First-principles data

When In2GaTe2Se (P3m1) is calculated with SevenNet-l3i5 (machine-learned potential), the shear modulus (VRH average) is 18.64 GPa, the Hill-averaged Young's modulus is 48.80 GPa, the elastic stiffness coefficient c11 is 67.64 GPa, the elastic stiffness coefficient c12 is 30.45 GPa, the elastic stiffness coefficient c13 is 32.46 GPa and the elastic stiffness coefficient c33 is 58.45 GPa. When a slab model of the (11-20) surface of ZnMgSe2 (thickness of about 10 Å, with substitution of the outermost Se by Te) is calculated with DFT (PBE), the valence band maximum below the vacuum level is 5.67 eV. We ran rigid-ion Morse (force field) on SnGe3O8 (C2/m) and found that its V/N is 10.0 Å³ per atom. We ran DFT (PBEsol) on a 2D form of TiS3 (P21/m) (1L) and found that its calculated smallest direct gap is 0.220 eV. Measurements on bulk TiS3 (P21/m) find a band gap of 1.3 eV. When Sb replacing Nb in WNbTe4 (P-6m2) (1 out of 4) is calculated with DFT-LDA, the mean density of states in a window of roughly ±0.4 eV centred on E_F is 0.331 states/eV per atom. We ran PET-MAD-S 1.6 (machine-learned potential) on PtPd2Cs2S4 (Fmmm) and found that its bulk modulus K is 25 GPa. We ran PBE+D3(BJ) on In4S3Te3 (Cm) and found that its length of lattice vector a is 19.12 Å, its cell length b is 4.034 Å, its c-axis lattice parameter is 7.018 Å, its ρ_calc is 5.802 g cm⁻³, its mean nearest-neighbour distance is 2.615 Å and its β (conventional cell) is 97.27 deg. When In substituting for Al (11-fold site) in Pt2Al3 (P-3m1) (1 in 18) is calculated with TPSS (remark: doubtful: it includes the strain energy of another functional's geometry), the substitutional energy is 1.04 eV. When Nb2BiGe2Sb (P4mm) is calculated with DFT (PBE), the mean density of states in a window of roughly ±0.4 eV centred on E_F is 0.297 states/eV per atom. We ran PET-OMat-S+D3(BJ) (machine-learned potential) on Cd replacing Al in Ga3AlP4 (P-43m) (1 out of 4) and found that its substitutional energy is 1.69 eV. We ran DFT (PBEsol) on the (11-20) surface of TiIn (P-6m2) (7.7 Å film) and found that its work function Φ is 3.77 eV. When a slab model of the (100) surface of Al3Ta (thickness of about 8 Å, with substitution of the outermost Al by Ni) is calculated with DFT (PBEsol), the work function Φ is 4.11 eV.